O1-NiO2, substitutional Au impurity at the Ni site (Au_Ni), under -0.5% of biaxial strain in the (0001) plane, 1 in 9
functional: PBEsol
remark: doubtful: it includes the strain energy of another functional's geometry
substitution energy: 4.08 eV

GaS, sheet
functional: PBE+D3(BJ)
electron affinity: 3.71 eV

Ba3Al2Si2, (010) film, about 10 Å thick, with Sr for the outermost Ba
functional: PBE
density of states within about 0.2 eV of the Fermi level: 0.664 states/eV per atom

CsRbO2 (100) [No. 44], 8.4 Å film
functional: PBE+D4
remark: doubtful: it includes the strain energy of another functional's geometry
surface energy: 0.40 J/m²

GeSi7 [No. 160], substitutional Ga impurity at the Si site (Ga_Si) (site 6 of 7), 1 in 28
functional: MACE-MPA-0 (machine-learned potential)
substitution energy: 0.35 eV

InGa3O6 [No. 146]
functional: PBE+D3
computed band gap: 2.12 eV
expt.: (In0.25Ga0.75)2O3 (alloy): band gap 4.55 eV (film)

tetragonal perovskite PbTiO3, substitutional Hf impurity at the Ti site (Hf_Ti), 1 in 6
functional: PBE
computed widest gap near the Fermi level: 1.921 eV
computed gap between filled and empty levels: 1.921 eV

zinc-blende GaN [F-43m], (110) surface, 7.9 Å film
functional: PBEsol+D3(BJ)
ionization energy: 5.83 eV
expt.: GaN (P63mc): ionisation energy 7.5 eV (p-type; sum of electron affinity and band gap)

CaAsTe3 [No. 148], sheet, 3 layers
functional: PBE+D3(BJ)
cleavage energy: 0.29 J/m²

Zn4SSe2Te [P3m1], (11-20) surface, 8.0 Å film
functional: LDA
ionization energy: 5.81 eV

FeRu (110) [No. 123], 5.4 Å film
functional: RPBE
remark: doubtful
density of states within about 0.2 eV of the Fermi level: 2.132 states/eV per atom

NaLiC2 [No. 44]
functional: MACE-MPA-0+D3(BJ) (machine-learned potential)
volume: 14.6 Å³ per atom

WN [P63mc], (10-10) surface, 7.5 Å film
functional: PBE
density of states within about 0.4 eV of the Fermi level: 0.568 states/eV per atom

GaAl2InO6 [R3]
functional: SevenNet-l3i5 (machine-learned potential)
formation energy: -2.30 eV per atom

Cd4SeS2Te [No. 25]
functional: HSE06
remark: doubtful: it includes the strain energy of another functional's geometry
energy of mixing from Cd4Se3Te and Cd4S3Te in the Pmm2 structure: 5.431 meV/atom

V2CP MAX phase [No. 194]
functional: LDA
density of states within about 0.4 eV of the Fermi level: 0.458 states/eV per atom

chalcopyrite ZnSnSb2 (110), 8.9 Å film
functional: PBEsol
surface energy: 0.54 J/m²

Sb4Se3Te3 (010) [No. 12], 8.3 Å film
functional: HSE03
computed smallest direct gap: 1.621 eV

MoP4 [No. 15]
functional: PBEsol
shortest distance between two atoms: 2.195 Å

Ag2Se (100) [No. 63], 9.2 Å film
functional: SevenNet-0 (machine-learned potential)
surface energy: 0.09 J/m²

L21 Ni2MnIn (110), 8.4 Å film
functional: PBEsol
magnetic moment: 1.08 μB per atom

ZrTiO4 (100) [No. 119], 5.8 Å film
functional: PBEsol
mean distance to the nearest neighbour: 1.892 Å
distance between the film's outermost nuclei: 4.843 Å
shortest distance between two atoms: 1.744 Å

MoSiC2 (11-20) [No. 186], 4.6 Å film
functional: LDA
surface energy: 2.14 J/m²

Ta2TiC3 [I4/mmm], Zr substituting for Ti, 1 in 5
functional: SevenNet-l3i5 (machine-learned potential)
substitution energy: 0.28 eV